Computed values

When ordered PdGe0.5Si0.5 (P4mm) is calculated with PET-OMat-S (machine-learned potential), the wavenumber of the lowest-lying optical phonon at the Brillouin zone centre (negative if imaginary) is 100.3 cm^-1.
When L10 NiZn (P4/mmm) (uniaxial ε_[110] = +1%, ε_⊥ = 0) is calculated with PBE, the wavenumber of the lowest-lying optical phonon at the Brillouin zone centre (negative if imaginary) is 199.8 cm^-1.
We ran PBE on tetragonal ZrOS (uniaxial strain ε = -1% along [110]) and found that its wavenumber of the lowest-lying optical phonon at the Brillouin zone centre (negative if imaginary) is 160.3 cm^-1.
We ran PET-OMAD-S (machine-learned potential) on N2 Ta1 V1 (P-6m2) (biaxial ε_∥ = +2%, (0001) plane) and found that its wavenumber of the lowest-lying optical phonon at the Brillouin zone centre (negative if imaginary) is 205.6 cm^-1.